First-principles data

zinc-blende cadmium(II) telluride, Au_Cd, charge -1, atom: Te with 1 Au at 2.75 Å and 3 Cd at 2.81 Å, 2.7 Å from the defect by PBEsol ΔSCF on r²SCAN geometries (remark: such values missed their lab check, which had only other elements) → E_B(Te 3d) − E_B(Te 3d, perfect crystal) -0.36 eV
monoclinic zirconium oxide (P2₁/c), Te_O, charge +2, on the O site with 3 Zr at 2.05 to 2.16 Å, atom: Te with 3 O at 2.17 to 2.64 Å and 7 Zr at 2.63 to 3.62 Å, part of the defect by r²SCAN ΔSCF (remark: such values missed their lab check, which had only other elements) → Te 3d core-level shift with respect to Te_O in the 0 charge state 2.38 eV, initial-state component of the Te 3d XPS chemical shift, referenced to tellurium substituting for oxygen in the 0 charge state 2.30 eV, final-state component of the Te 3d CLS (vs. Te_O with q = 0) 0.08 eV